Simulation summary

## bare Cu(111) slab, reaction [C6H5N]H* + HfCp(OMe)3 → [C6H5N]Hf(C5H5)(OMe)2* + MeOH (HfCp(OMe)3 = (cyclopentadienyl)trimethoxohafnium) at a full inhibitor layer of aniline (bound by aniline → C6H6N* + ½ H2; 5.4 per nm²), less one molecule per cell,, simulation cell cross-section 1.48 nm²
r²SCAN+rVV10 results
atoms-in-molecules (AIM) charge of the reacting N atom at the transition state: -1.44 e
atoms-in-molecules (AIM) charge of the reacting H atom at the transition state: 0.56 e
atoms-in-molecules (AIM) charge of the reacting Hf atom at the transition state: 2.54 e
atoms-in-molecules (AIM) charge of the reacting O atom at the transition state: -1.23 e